Formula	Space group	System	Theory	Remark	Result	observed
trigonal SnGa₂Zn₂	P-3m1	-	DFT-r2SCAN	-	density of states within about 0.2 eV of the Fermi level 0.419 states/eV per atom; Drude plasma energy (mean over directions) 9.695 eV; Drude plasma energy (in the basal plane) 8.996 eV; Drude plasma energy (along c) 10.96 eV; resistivity times mean free path, ρλ (mean over directions) 7.299 10⁻¹⁶ Ω m²; resistivity times mean free path, ρλ (in the basal plane) 8.543 10⁻¹⁶ Ω m²	-
orthorhombic Al₄Cu₂Rh	Cmmm	-	r2SCAN+SOC	-	density of states within about 0.2 eV of the Fermi level 0.228 states/eV per atom	-
TiNbCu3Al	Amm2	on the lattice of TiNbRu3Al	DFT-PBEsol	-	density of states within about 0.2 eV of the Fermi level 0.934 states/eV per atom; Drude plasma energy (mean over directions) 2.602 eV; resistivity times mean free path, ρλ (mean over directions) 16.11 10⁻¹⁶ Ω m²	-
rhombohedral NbSi₃C₄	R3m	-	DFT (LDA)	-	density of states within about 0.2 eV of the Fermi level 0.400 states/eV per atom	-
Sr2PtRh3	R-3m	-	DFT-PBEsol	-	density of states within about 0.2 eV of the Fermi level 0.902 states/eV per atom; shear modulus (Hill average) 55.46 GPa; Young's modulus (Hill average) 145.6 GPa; elastic constant C11 200.0 GPa; elastic constant C12 103.1 GPa; elastic constant C13 83.75 GPa	-
LaNi4Sn	Cmmm	-	HSE12	-	density of states within about 0.2 eV of the Fermi level 0.434 states/eV per atom	-
D03 Fe3Ga	Fm-3m	at 2 GPa	DFT-r2SCAN	-	density of states within about 0.2 eV of the Fermi level 0.944 states/eV per atom; mean Fermi velocity 2.926 10⁵ m/s; spin polarisation near the Fermi level -65.20 %; largest spin moment on one atom 2.700 μB	Fe3Ga (Fm-3m) at ambient pressure: ordered moment = 1.5 μB (for Fe, 298 K, site A)
LuRuZn2	I4/mmm	-	HSEsol	-	density of states within about 0.2 eV of the Fermi level 0.289 states/eV per atom; mean Fermi velocity 7.692 10⁵ m/s	-
hexagonal FeVSb	P6₃/mmc	-1.5% [1-100] uniaxial strain	DFT-PBEsol	-	density of states within about 0.2 eV of the Fermi level 1.386 states/eV per atom; energy relative to the unstrained cell 1.737 meV/atom; uniaxial stress, positive in tension -2.570 GPa	-
tetragonal Rh₃Cu	I4/mmm	in the unit cell of IrRh₃	WC	-	density of states within about 0.2 eV of the Fermi level 1.275 states/eV per atom; mean Fermi velocity 2.948 10⁵ m/s	-
PtAg3	Pm-3m	-	PBEsol+SOC	doubtful	density of states within about 0.2 eV of the Fermi level 0.342 states/eV per atom	-
trigonal VMoS₂Se₂	P3m1	at p = 2 GPa	PBEsol+SOC	-	density of states within about 0.2 eV of the Fermi level 0.341 states/eV per atom; largest spin moment on one atom 0.673 μB; largest orbital moment on one atom, in size 0.002 μB	-
tetragonal Ag₃AuSc₂	P4mm	-	DFT-HSE06	-	density of states within about 0.2 eV of the Fermi level 0.301 states/eV per atom	-
hexagonal Al₄MgSr	P6/mmm	-	DFT-PBEsol	-	density of states within about 0.2 eV of the Fermi level 0.515 states/eV per atom; Drude plasma energy (mean over directions) 6.385 eV; Drude plasma energy (in the basal plane) 7.088 eV; Drude plasma energy (along c) 4.673 eV; resistivity times mean free path, ρλ (mean over directions) 10.54 10⁻¹⁶ Ω m²; resistivity times mean free path, ρλ (in the basal plane) 8.883 10⁻¹⁶ Ω m²	-
orthorhombic AlCuNi	Amm2	-	AM05	-	density of states within about 0.2 eV of the Fermi level 0.364 states/eV per atom	-
ZrTiNi6	Cmmm	-	r2SCAN+rVV10	-	density of states within about 0.2 eV of the Fermi level 0.690 states/eV per atom	-